* Sr3Ca3CuNi4O15 (space group C2, #5): r²SCAN modulus of rigidity 50 GPa, modulus of elasticity 131 GPa
* nickel monoboride (space group Pnma, #62): r²SCAN modulus of rigidity 123 GPa, modulus of elasticity 321 GPa
* Ba3PbBi4O12 (space group P1): r²SCAN modulus of rigidity 47 GPa, modulus of elasticity 122 GPa
* W9Se6S11 (space group C2/m): r2SCAN+rVV10 modulus of rigidity 37 GPa, modulus of elasticity 91 GPa
* CeCoO4 (space group I41/a, #88): r2SCAN+U modulus of rigidity 50 GPa, modulus of elasticity 135 GPa
* uranyl divanadate (space group P21/c, #14): r²SCAN modulus of rigidity 21 GPa, modulus of elasticity 55 GPa
* spinel silver molybdate: r2SCAN+U+rVV10 modulus of rigidity 13 GPa, modulus of elasticity 38 GPa
* Zn3BeTe4 (space group P-43m): r2SCAN+rVV10 modulus of rigidity 28 GPa, modulus of elasticity 72 GPa
* PdPt2Sn3S3 (space group Pca21, #29): r2SCAN+rVV10 modulus of rigidity 63 GPa, modulus of elasticity 162 GPa
* Li16Zn8Al16Se37S2 (space group P1, #1): r²SCAN modulus of rigidity 20 GPa, modulus of elasticity 52 GPa
* ordered Mg0.6Hg0.4BeF4 (space group Fddd, #70): r²SCAN modulus of rigidity 36 GPa, modulus of elasticity 96 GPa
* Sr2BiInS5 (space group Cmc21, #36): r2SCAN+rVV10 modulus of rigidity 26 GPa, modulus of elasticity 66 GPa